DFT-PBEsol gives neutral antisite Ge on the Sn sublattice (site 1 of 2) in ordered SnGe0.5Si1.5N4 (No. 6) (28-atom cell) an average outward relaxation of the first-neighbor shell around the defect of -0.151 Å and a maximum atomic displacement in the host lattice of 0.220 Å. DFT-PBE gives ordered Cs0.75K0.25Cl (No. 221) a highest Γ-point phonon frequency of the simulation cell of 115.0 cm^-1, an enthalpy of mixing ΔH_mix from the Fm-3m end members KCl and CsCl of 24.18 meV per atom, a Voigt–Reuss–Hill shear modulus of 6.60 GPa, a VRH Young's modulus of 16.96 GPa, a Poisson's ratio (Voigt–Reuss–Hill average) of 0.285 and a v_L (polycrystal) of 2.765 km/s.